crystal	space group	method	remark	ΔE_mix vs. Fd-3m Mg2NF and Fd-3m Mg2NH [meV atom⁻¹]
Mg4N2HF	Imma	WC	doubtful: it includes the strain energy of another functional's geometry	4.324
Mg8N4H3F	R-3m, No. 166	LC-ωPBE	doubtful: it includes the strain energy of another functional's geometry	3.032